DFT results

With r2SCAN+rVV10, we obtain for Ti/Mo(110) (single adatom, 3% biaxial compression) a distance to the nearest Mo atom (at the easiest hop's saddle) of 2.48 Å, a height above the clean surface's outermost atom (at the easiest hop's saddle) of 2.02 Å, a Bader charge (at the easiest hop's saddle) of 0.80 e and a magnitude of its Hirshfeld spin moment (at the easiest hop's saddle) of 1.20 μB.